Q: What does r2SCAN+U give for the indium titanium ruthenium oxide InTi₂RuO₅ in Pmma?
A: The enthalpy of formation is -2.48 eV/atom.